Simulation summary

Q: What does r²SCAN molecular dynamics give for the Ga PKA in ordered In0.5Ga0.5As (CuAu-ordered zinc blende structure, bonded to 4 As, 144-atom cell at 0 K, kicked along [0.32 -1 -0.62], 23° from pointing at a bonded neighbour, on a line that passes 1.0 Å from the As atom 2.3 Å ahead, one trajectory after a recoil of 24.8 eV)?
A: The final N_vac(As) is 0.00, the final N_vac(Ga) is 0.00, the final N_vac(In) is 1, the residual misplaced atom count (interstitial, shifted or anti-site) is 3, the number of same-species replacements is 0.00 and the final displacement of the primary knock-on atom is 0.3 angstrom.